Pb2Nb [P6_222] was studied in DFT (PBE), where its elastic tensor component C33 equals 202.8 GPa, its elastic tensor component C44 equals 37.41 GPa, its VRH Poisson's ratio equals 0.277, its isotropic aggregate VP equals 3.474 km/s, its polycrystalline transverse sound velocity equals 1.929 km/s and its Debye temperature ΘD from the average sound velocity equals 222.7 K. ZrO2 [P4_2/nmc] was studied in DFT (PBEsol), where its elastic tensor component C33 equals 311.6 GPa and its elastic tensor component C44 equals 34.25 GPa. Within DFT (r2SCAN), hcp Pd is found to have an elastic tensor component C33 of 272.0 GPa, an elastic tensor component C44 of 24.76 GPa, a VRH Poisson's ratio of 0.424, an isotropic aggregate VP of 4.364 km/s, a polycrystalline transverse sound velocity of 1.588 km/s and a Debye temperature ΘD from the average sound velocity of 217.5 K. When Pd (Fm-3m) is measured, the Debye temperature is 275 K. When Pd (fcc, Fm-3m) is measured, the Poisson's ratio is 0.39 (298 K, annealed), the longitudinal speed of sound is 4540 m/s (293 K) and the transverse speed of sound is 1900 m/s. Within revPBE, Cd2Ca [P6_3/mmc] is found to have an elastic tensor component C33 of 92.73 GPa, an elastic tensor component C44 of 23.53 GPa, a VRH Poisson's ratio of 0.240, an isotropic aggregate VP of 3.675 km/s, a polycrystalline transverse sound velocity of 2.150 km/s and a Debye temperature ΘD from the average sound velocity of 238.8 K. beta-CuBr [P6_3mc] was studied in PBE+D3(BJ), where its elastic tensor component C33 equals 79.83 GPa, its elastic tensor component C44 equals 8.40 GPa, its VRH Poisson's ratio equals 0.408, its isotropic aggregate VP equals 3.478 km/s, its polycrystalline transverse sound velocity equals 1.370 km/s and its Debye temperature ΘD from the average sound velocity equals 163.9 K. Experiment gives CuBr (F-43m) a longitudinal speed of sound of 3.33 km/s (single crystal, low temperature, resonant Brillouin scattering) and a Debye temperature of 207 K (300 K). Within DFT (PBE), Ga3P2Sb [I-4m2] is found to have an elastic tensor component C33 of 103.0 GPa, an elastic tensor component C44 of 48.52 GPa, a VRH Poisson's ratio of 0.244, a calculated Vickers hardness (empirical relation) of 6.052 GPa, an isotropic aggregate VP of 5.105 km/s and a polycrystalline transverse sound velocity of 2.970 km/s. Li2Na2SSe [R3m] was studied in DFT (PBEsol), where its elastic tensor component C33 equals 46.26 GPa and its elastic tensor component C44 equals 17.12 GPa. AuCl [P42/ncm] was studied in r2SCAN+D3(BJ), where its elastic tensor component C33 equals 23.22 GPa, its elastic tensor component C44 equals 9.02 GPa and its VRH Poisson's ratio equals 0.354. MgCd3S2Te2 [P3m1] was studied in DFT (PBE), where its elastic tensor component C33 equals 71.98 GPa, its elastic tensor component C44 equals 12.82 GPa, its VRH Poisson's ratio equals 0.341, its isotropic aggregate VP equals 3.630 km/s, its polycrystalline transverse sound velocity equals 1.782 km/s and its Debye temperature ΘD from the average sound velocity equals 191.5 K. K2ThF6 [P-62m] was studied in DFT (r2SCAN), where its elastic tensor component C33 equals 135.6 GPa, its elastic tensor component C44 equals 17.59 GPa, its VRH Poisson's ratio equals 0.308, its isotropic aggregate VP equals 3.998 km/s, its polycrystalline transverse sound velocity equals 2.107 km/s and its Debye temperature ΘD from the average sound velocity equals 279.3 K. GaTlZnO4 [R3m] was studied in DFT (PBE), where its elastic tensor component C33 equals 213.4 GPa, its elastic tensor component C44 equals 47.53 GPa, its VRH Poisson's ratio equals 0.354, its isotropic aggregate VP equals 5.160 km/s, its polycrystalline transverse sound velocity equals 2.454 km/s and its Debye temperature ΘD from the average sound velocity equals 351.9 K. GeSSe [P-3m1] was studied in DFT (LDA), where its elastic tensor component C33 equals 33.12 GPa and its elastic tensor component C44 equals 10.38 GPa.